Within SevenNet-l3i5 (machine-learned potential), ScBiSe3 [P2_1/m, monoclinic] is found to have a bulk modulus B0 of 31 GPa.